First-principles data

RPBE on r²SCAN+rVV10 geometries run on one Na atom on substrate-free monolayer 1H-MoSe2 with a Mo-centred vacancy complex that includes all six Se neighbours, three from each face (remark: not checked against measurements; the empty opening is metastable; leaving the opening costs more) finished: barrier to pass through the sheet from where it lands = 0.43 eV, barrier to pass through the sheet from its deepest site = 0.38 eV
rev-vdW-DF2 on r²SCAN+rVV10 geometries run on one B atom on free-standing monolayer h-BN with a four-atom hole (one N and its three neighbours) whose 6 rim atoms are replaced by O (remark: r2SCAN+rVV10 missed the one such barrier measured; the top is that of leaving the landing site, not of the opening itself; changing places with one of the sheet's atoms may be far easier; partly strain, at r2SCAN+rVV10's lattice constant) finished: barrier to pass through the sheet from where it lands = 2.38 eV, energy relative to the free atom (at the transition state for passing through) = -0.09 eV, energy relative to an adatom on the pristine sheet (at the transition state for passing through) = 0.57 eV
RPBE on r²SCAN+rVV10 geometries run on one Ca atom on free-standing monolayer 1H-MoS2 with three empty S columns about one ring (remark: not checked against measurements) finished: barrier to pass through the sheet from where it lands = 3.05 eV
r²SCAN+rVV10 run on one Sc atom on substrate-free monolayer 1H-WSe2 with a W-centred vacancy complex that includes all six Se neighbours, three from each face (remark: not checked against measurements; the empty opening is metastable; leaving the opening costs more) finished: barrier to pass through the sheet from where it lands = 0.02 eV, barrier to pass through the sheet from its deepest site = 0.20 eV
HSE06-D3(BJ) on r²SCAN+rVV10 geometries run on one silicon atom on free-standing monolayer hexagonal BN with a 21.8° tilt boundary made of pentagons and heptagons, with B–B bonds, the defect, once relaxed, is different on its two sides, one of which is termed upper (remark: r2SCAN+rVV10 missed the one such barrier measured; bonds of the sheet break open; the atom probably desorbs more easily than it passes; partly strain, at r2SCAN+rVV10's lattice constant) finished: barrier to pass through the sheet from where it lands (from above) = 2.29 eV, barrier to pass through the sheet from where it lands (from below) = 2.34 eV
r²SCAN+rVV10 run on one Zr atom on free-standing monolayer 1T-TiS2 with two S vacancies, one in each face and as close as they can be (remark: not checked against measurements; the empty opening is metastable; a trap on the path costs more to leave) finished: barrier to pass through the sheet from where it lands = 0.75 eV
r²SCAN+rVV10 run on single Ca atom on Se-deficient freestanding monolayer 1T-PtSe2, with a closest pair of Se atoms removed from the top and bottom surfaces (remark: not checked against measurements; leaving the opening costs more) finished: barrier to pass through the sheet from where it lands = 1.34 eV
r²SCAN+rVV10 run on one Sr atom on free-standing monolayer 1H-MoSe2 with one Se vacancy in the upper face (remark: not checked against measurements; assumes that the spin changes freely) finished: barrier to pass through the sheet from where it lands (from above) = 6.74 eV, barrier to pass through the sheet from where it lands (from below) = 5.10 eV
RPBE on r²SCAN+rVV10 geometries run on one Re atom on free-standing monolayer InSe with one Se vacancy in the upper face (remark: not checked against measurements; a trap on the path costs more to leave; from below, a trap on the path costs more to leave; assumes that the spin changes freely; leaving the opening costs more) finished: barrier to pass through the sheet from where it lands (from above) = 0.72 eV, barrier to pass through the sheet from where it lands (from below) = 0.94 eV
r²SCAN+rVV10 run on one Zr atom on free-standing monolayer 1H-MoTe2 with one Mo vacancy (remark: not checked against measurements; a trap on the path costs more to leave; leaving the opening costs more) finished: barrier to pass through the sheet from where it lands = 0.37 eV
rev-vdW-DF2 on r²SCAN+rVV10 geometries run on single Zr atom on free-standing monolayer 1H-MoSe2 with a V_MoSe3 vacancy complex (one Mo and three neighbouring Se, cut from the upper face) (remark: not checked against measurements; leaving the opening costs more) finished: barrier to pass through the sheet from where it lands (from above) = 1.28 eV, barrier to pass through the sheet from where it lands (from below) = 1.28 eV
RPBE on r²SCAN+rVV10 geometries run on one Bi atom on free-standing monolayer 1H-WS2 with O in place of one S of the upper face (remark: not checked against measurements; assumes that the spin changes freely) finished: barrier to pass through the sheet from where it lands (from above) = 9.20 eV, barrier to pass through the sheet from where it lands (from below) = 9.23 eV
RPBE on r²SCAN+rVV10 geometries run on single Cs atom on freestanding 1H-MoTe2 monolayer with one Te vacancy in the top Te layer (remark: not checked against measurements) finished: barrier to pass through the sheet from where it lands (from above) = 4.30 eV, barrier to pass through the sheet from where it lands (from below) = 3.48 eV
HSE06-D3(BJ) on r²SCAN+rVV10 geometries run on single Cl atom on a freestanding 1H-MoS2 monolayer with one S vacancy in the top surface (remark: r2SCAN+rVV10 missed the one such barrier measured; bonds of the sheet break open; new bonds form within the sheet; the guest pulls one of the sheet's atoms from its place; the atom probably desorbs more easily than it passes; partly strain, at r2SCAN+rVV10's lattice constant) finished: barrier to pass through the sheet from where it lands (from above) = 6.43 eV, barrier to pass through the sheet from where it lands (from below) = 4.09 eV
RPBE on r²SCAN+rVV10 geometries run on one Nb atom on a substrate-free InSe single layer with an isolated Se vacancy in the uppermost Se plane (remark: not checked against measurements; a trap on the path costs more to leave; from below, a trap on the path costs more to leave; the highest hop lies on one face, not in the crossing; assumes that the spin changes freely) finished: barrier to pass through the sheet from where it lands (from above) = 0.94 eV
rev-vdW-DF2 on r²SCAN+rVV10 geometries run on one Bi atom on a free-standing 1H-MoTe2 sheet with an O impurity on one Te site of the upper surface (remark: not checked against measurements; assumes that the spin changes freely) finished: barrier to pass through the sheet from where it lands (from above) = 2.90 eV, barrier to pass through the sheet from where it lands (from below) = 2.71 eV
rev-vdW-DF2 on r²SCAN+rVV10 geometries run on one Zr adatom on free-standing 1L 1H-MoS2 with one substitutional Re (Re_Mo) (remark: not checked against measurements) finished: barrier to pass through the sheet from where it lands = 2.05 eV
rev-vdW-DF2 on r²SCAN+rVV10 geometries run on one Cl atom on free-standing monolayer 1H-WS2 lacking two S atoms, one from each face and as near each other as possible (remark: r2SCAN+rVV10 missed the one such barrier measured; bonds of the sheet break open; the atom probably desorbs more easily than it passes; partly strain, at r2SCAN+rVV10's lattice constant) finished: barrier to pass through the sheet from where it lands = 3.93 eV
RPBE on r²SCAN+rVV10 geometries run on one Sr atom on free-standing monolayer 1H-MoTe2 with one Mo vacancy (remark: not checked against measurements; a trap on the path costs more to leave; leaving the opening costs more) finished: barrier to pass through the sheet from where it lands = 1.30 eV
rev-vdW-DF2 on r²SCAN+rVV10 geometries run on single P atom on a freestanding 1H-WS2 monolayer with one S vacancy in the top surface (remark: r2SCAN+rVV10 missed the one such barrier measured; bonds of the sheet break open; new bonds form within the sheet; a lower path may be missing; the atom probably desorbs more easily than it passes; partly strain, at r2SCAN+rVV10's lattice constant) finished: barrier to pass through the sheet from where it lands (from above) = 6.56 eV, barrier to pass through the sheet from where it lands (from below) = 2.77 eV
RPBE on r²SCAN+rVV10 geometries run on single Nb atom on S-deficient freestanding monolayer 1T-SnS2, with a closest pair of S atoms removed from the top and bottom surfaces (remark: not checked against measurements; a trap on the path costs more to leave) finished: barrier to pass through the sheet from where it lands = 1.19 eV
RPBE-D3(0) on r²SCAN+rVV10 geometries run on one N atom on free-standing graphene with an O-substituted divacancy (4 rim atoms replaced) (remark: r2SCAN+rVV10 missed the one such barrier measured; bonds of the sheet break open; partly strain, at r2SCAN+rVV10's lattice constant) finished: barrier to pass through the sheet from where it lands = 1.70 eV, energy relative to the free atom (at the transition state for passing through) = -0.69 eV, energy relative to ½ N2 (at the transition state for passing through) = 4.34 eV, energy relative to an adatom on the pristine sheet (at the transition state for passing through) = -0.03 eV
rev-vdW-DF2 on r²SCAN+rVV10 geometries run on one fluorine atom on suspended defect-free monolayer 1H-WSe2 (remark: r2SCAN+rVV10 missed the one such barrier measured; the atom probably desorbs more easily than it passes; partly strain, at r2SCAN+rVV10's lattice constant) finished: barrier to pass through the sheet from where it lands = 3.02 eV
HSE06+rVV10 on r²SCAN+rVV10 geometries run on one Hf atom on a substrate-free GaSe single layer with an isolated Se vacancy in the uppermost Se plane (remark: not checked against measurements; a trap on the path costs more to leave; from below, a trap on the path costs more to leave; the highest hop lies on one face, not in the crossing; assumes that the spin changes freely; leaving the opening costs more) finished: barrier to pass through the sheet from where it lands (from above) = 2.34 eV, barrier to pass through the sheet from where it lands (from below) = 0.08 eV